Relaxed structures from a DFT study of Cl on C's site next to Ga on Si's site in SiC (P63mc); 4H polytype, on the C site with 4 Si at 1.89 Å and the Si site with 4 C at 1.89 to 1.90 Å

They can include metastable forms, forms that only their symmetry keeps from distorting, and reference structures, such as a clean host or a free molecule. Many lattices were held, and may come from another functional. Learned potentials proposed many of the starting structures, and made any amorphous part.

A supercell with the defect (79 C, 1 Cl, 1 Ga and 79 Si atoms, charge +2), relaxed in r2SCAN:
160
Lattice="-6.1558 10.6622 0 7.6948 -2.6655 -10.0772 -12.3116 -5.3311 0" pbc="T T T"
Si 0.005 -5.326 -10.075
Si -4.615 -2.666 -10.075
Si -3.076 -0.004 -10.073
Si 1.539 2.668 -10.075
Cl -10.777 2.607 -8.26
C -6.268 -5.271 -8.238
C -2.961 -5.266 -8.236
C -7.716 -2.654 -8.199
C -4.618 -2.672 -8.188
C 1.529 -2.657 -8.193
C 4.59 -2.659 -8.196
C -1.517 -2.635 -8.192
C -9.225 -0.017 -8.193
C -6.152 -0.002 -8.188
C -3.079 -0.004 -8.186
C -0.001 0.011 -8.188
C 3.056 0.001 -8.189
C -1.541 2.649 -8.191
C -7.666 2.673 -8.19
C -4.602 2.669 -8.191
C 1.536 2.675 -8.186
C -6.134 5.333 -8.187
C -3.075 5.331 -8.189
C -0.015 5.304 -8.193
Si -0.001 -3.55 -7.559
Si -6.192 -3.528 -7.569
Si -3.038 -3.519 -7.571
Si -7.673 -0.917 -7.554
Si -4.612 -0.897 -7.558
Si -1.532 -0.873 -7.557
Si 1.525 -0.881 -7.558
Si -6.106 1.771 -7.553
Si -3.077 1.766 -7.557
Si 0.001 1.775 -7.556
Si 3.068 1.777 -7.558
Si -4.612 4.444 -7.555
Si -1.569 4.4 -7.556
Si -3.126 7.105 -7.558
Si 4.594 -0.864 -7.55
Si 1.538 4.432 -7.538
Si -7.67 4.469 -7.545
Ga -4.614 -5.84 -7.421
Si -8.939 1.614 -7.436
Si -0.301 6.938 -7.438
C -7.693 -6.22 -5.658
C -9.234 -3.553 -5.665
C -6.159 -3.562 -5.668
C -3.079 -3.56 -5.67
C -10.773 -0.884 -5.655
C -7.695 -0.892 -5.662
C -4.621 -0.893 -5.667
C -1.539 -0.887 -5.658
C 1.536 -0.886 -5.659
C -6.153 1.776 -5.662
C -3.08 1.775 -5.666
C -0.001 1.778 -5.658
C -7.694 4.445 -5.654
C -4.616 4.442 -5.662
C -1.542 4.441 -5.665
C -6.157 7.108 -5.666
C -3.081 7.109 -5.667
C -12.328 1.766 -5.642
C -9.219 1.768 -5.641
C -10.772 4.446 -5.524
Si -1.544 -2.67 -5.051
Si -3.085 -0.004 -5.051
Si -6.165 -5.328 -4.994
Si -7.692 -2.674 -5.037
Si -4.618 -2.671 -5.045
Si -9.23 -0.024 -5.011
Si -6.151 -0.004 -5.035
Si -0.002 0 -5.043
Si 3.08 0.002 -5.047
Si -10.772 2.674 -5.018
Si -7.669 2.683 -5.013
Si -4.613 2.666 -5.038
Si -1.544 2.663 -5.047
Si 1.541 2.663 -5.044
Si -9.221 5.335 -4.995
Si -6.151 5.334 -5.036
Si -3.083 5.331 -5.038
Si -0.004 5.305 -5.011
Si -4.62 7.996 -5.049
Si -1.562 8.012 -5.016
C -9.222 -5.333 -3.159
C -10.767 -2.653 -3.16
C -7.692 -2.667 -3.152
C -4.618 -2.67 -3.155
C -6.158 -0.001 -3.151
C -3.092 -0.005 -3.164
C -4.621 2.665 -3.154
C -1.544 2.676 -3.162
C -3.077 5.334 -3.155
C -7.704 7.987 -3.163
C -4.607 7.99 -3.164
C -12.313 -0.004 -3.14
C -9.231 0.002 -3.142
C -0.001 0.001 -3.119
C -10.773 2.65 -3.142
C -13.85 2.665 -3.142
C -7.693 2.667 -3.141
C -12.32 5.336 -3.119
C -9.224 5.334 -3.12
C -6.154 5.332 -3.148
Si -10.732 -4.419 -2.569
Si -1.582 0.91 -2.572
Si -6.157 8.838 -2.575
Si -7.691 -4.437 -2.508
Si -12.312 -1.779 -2.519
Si -9.22 -1.772 -2.521
Si -6.153 -1.779 -2.521
Si -3.084 -1.782 -2.533
Si -13.853 0.886 -2.514
Si -10.771 0.882 -2.505
Si -7.689 0.89 -2.515
Si -4.625 0.89 -2.524
Si -15.387 3.554 -2.524
Si -12.309 3.553 -2.509
Si -9.233 3.552 -2.51
Si -6.153 3.557 -2.514
Si -3.089 3.56 -2.529
Si -10.77 6.221 -2.509
Si -7.69 6.214 -2.51
Si -4.615 6.214 -2.524
C -10.743 -4.425 -0.657
C -1.569 0.906 -0.66
C -6.156 8.853 -0.666
C -12.311 -1.779 -0.626
C -9.219 -1.769 -0.639
C -6.152 -1.776 -0.625
C -13.85 0.887 -0.623
C -10.771 0.885 -0.618
C -7.69 0.895 -0.626
C -4.617 0.891 -0.626
C -15.385 3.554 -0.627
C -12.308 3.551 -0.619
C -9.235 3.551 -0.62
C -6.157 3.56 -0.622
C -3.091 3.561 -0.644
C -13.852 6.223 -0.615
C -10.771 6.221 -0.618
C -7.692 6.222 -0.616
C -4.619 6.225 -0.627
C -9.237 8.883 -0.632
Si -0.001 0.004 -0.501
Si -10.756 -2.635 -0.011
Si -9.225 0.007 -0.002
Si -6.159 0.001 -0.006
Si -3.095 -0.01 -0.021
Si -16.91 2.66 -0.019
Si -13.842 2.66 -0.001
Si -7.694 2.669 0.001
Si -4.622 2.67 -0.002
Si -1.554 2.695 -0.013
Si -15.373 5.322 -0.013
Si -12.307 5.33 -0.001
Si -9.236 5.325 -0.003
Si -3.081 5.333 -0.01
Si -10.779 7.993 -0.003
Si -7.715 7.99 -0.019
